Simulation summary

1. Gd2Si2O7 (space group P41212): r2SCAN shifted to the HSE06 gap refractive index at 589 nm (across c) 1.79, refractive index at 589 nm (along c) 1.77
2. NiThF6 (space group Fm-3m): r2SCAN+U mean Bader basin volume (Ni) 8.8 Å³, mean Bader basin volume (Th) 18.8 Å³, mean Bader basin volume (F) 17.0 Å³